Task: estimate the PBEsol, at 300 K with vibrations result for Sr2PdPtP2 in Imm2.
Answer: mean atomic volume at T = 300 K from the PBEsol functional with lattice vibrations 21.21 Å^3/atom

Q: What does r2SCAN meta-GGA give for orthorhombic sodium uranium oxide Na2UO4 in #55 (temperature: 300)?
A: The r2SCAN BTE 4ph share of heat-carrying phonon scattering at T = 300 K is 15 % and the phonon mean free path at which the normalized cumulative κ_L reaches 0.5 (BTE with r2SCAN, T = 300 K) is 14.0 nm.

Q: What does DFT-LDA give for cubic sodium zirconium technetium hydride NaZrTcH6 in #216?
A: The E_form is -0.5 eV atom⁻¹.

Task: estimate the r2SCAN+rVV10 result for monoclinic thallium chloride TlCl3 in #12.
Answer: ε(0) 8

Task: estimate the r2SCAN+rVV10 result for trigonal calcium tin chloride Ca2SnCl6 in #162.
Answer: volumetric mass density 2.70 g cm⁻³, formation energy with respect to competing phases 40 meV per atom and E_coh 3.99 eV atom⁻¹

Q: What does r2SCAN meta-GGA give for NaPtGa in Pnma?
A: The spectral bandwidth of optical hyperbolicity is 0.00 eV, the chroma C* is 7, the lightness in CIE L*a*b* colour space is 83, the CIELAB a* is 1, the b* is 7 and the smallest principal plasma frequency ħω_p is 3.81 eV.

Task: estimate the r2SCAN meta-GGA result for Li3CaCu2 in Cmmm.
Answer: volume per atom 18 Å^3/atom

Task: estimate the DFT (PBEsol) result for tetragonal barium platinum phosphide BaPt3P in #107.
Answer: net magnetization 0.0 μB per atom

In experiments on KIO3 (P1), the optical gap is 4.02 eV (single crystal, 298 K, optical absorption edge).
Q: What does r2SCAN meta-GGA give for orthorhombic KIO3 in #62?
A: The computed bandgap is 4.6 eV.

Task: estimate the HSE06 hybrid DFT result for orthorhombic Na2RuONBr5 in #62.
Answer: computed direct band gap 3.14 eV

Task: estimate the r2SCAN meta-GGA result for orthorhombic MgSO4 in #63.
Answer: computed bandgap 6.6 eV

Q: What does a fit to the RPA's screening (on r2SCAN's bands) give for monoclinic tin sulfide SnS in #11?
A: The range-separation parameter is 1.24 Å⁻¹.